Compound, Symmetry, Method, Formation energy [eV/atom]
CrFe₃Ir₁₂, P4/mmm, DFT-r2SCAN, -0.12